Computed values

Si(111) with one F on each top Si atom, etch step (*Si)3Si• + CF3I(g) → (*Si)3SiI + CF3(g) (the dangling bond taking I from CF3I), 1.15 nm² supercell
functional: r2SCAN+rVV10
remark: not checked against measurements
adsorption energy before reaction (negative if bound): -0.39 eV
reaction energy (from the separated reactants to the separated products): -0.65 eV
reaction energy (from the separated reactants to the adsorbed products, before desorption): -0.84 eV
desorption energy of the gaseous product: 0.18 eV